DFT results

Crystal  Symmetry  Case  Method  Bulk elastic modulus [GPa]
FeCo2Ni9  P4/mmm  at 4 GPa  PBEsol  253